DFT results

Al2PSbO8 (Cmmm) by DFT-LDA → E_form -2.58 eV per atom
Ga2Ir4Cu3 (P-3m1) by DFT (PBEsol) → lowest Γ-point phonon frequency excluding acoustic modes (imaginary reported as negative) 74.13 cm-1
AlGaIn2As4 (Cm), with the lattice vectors of In2GaAlSb4 by r2SCAN meta-GGA (remark: without LO-TO splitting) → ω_max(Γ) 264 cm-1
Ba3SiS4O (R3m) by HSE06 hybrid DFT → theoretical bandgap energy 3.95 eV
Bi2Ba2O2Se3 (C2/m) by HLE16 → mean electronic dielectric constant ε∞ 7.052, direction-averaged n(0) 2.656
YIn2Sc3N6 (P-3m1) by DFT (PBEsol) (remark: without LO-TO splitting) → ω_max(Γ) 613 cm-1
PtRh2Hf (P4/mmm) by DFT (PBEsol) → atomic volume 15.1 A^3/atom
rhombohedral In2ZnS4, under biaxial strain of +1.5% in the (0001) plane by rVV10 (remark: without LO-TO splitting) → ω_max(Γ) 336 cm-1
InAg2Ti (P4mm) by PET-OMAD-S (machine-learned potential) → arithmetic mean of the Voigt and Reuss shear moduli 37.61 GPa, isotropic Young's modulus in the Voigt–Reuss–Hill (VRH) scheme 100.7 GPa, single-crystal elastic constant C11 145.5 GPa, single-crystal elastic constant C12 75.58 GPa, single-crystal elastic constant C13 91.17 GPa, single-crystal elastic constant C33 128.4 GPa
Ag2ZnSnS4 (Pc), +1.5% biaxial strain in the (001) plane by N12 → strain-induced change in total energy 2.489 meV per atom, direction-averaged in-plane stress σip (positive for tension) 1.340 GPa
V2TiZrSi2 (P4mm) by revTPSS → DOS within ~0.2 eV of EF 0.503 states/eV per atom
Pt2NbS2Se4 (P3m1) by MVS → theoretical bandgap energy 0.00 eV